## VPd8 (space group #139)
HSE06 results
density of states within about 0.4 eV of the Fermi level: 0.671 states/eV per atom

## ThSi2-type YSi2 (space group I41/amd), La substituting for Y, 1 in 10
r²SCAN results
density of states within about 0.4 eV of the Fermi level: 0.436 states/eV per atom

## ZrMn4In (space group #216), substitutional Nb on the Zr site, 1-in-4 replacement
HSEsol results
remark: doubtful: the result may owe much to the strain of another method's geometry
density of states within about 0.4 eV of the Fermi level: 0.432 states/eV per atom
spin polarisation near the Fermi level: 5.59 %
net spin moment of the cell: 53.08 μB
largest spin moment on one atom: 3.587 μB

## W (space group #229), Y on a lattice site, 1-in-32 replacement
v2-sregTM results
density of states within about 0.4 eV of the Fermi level: 0.425 states/eV per atom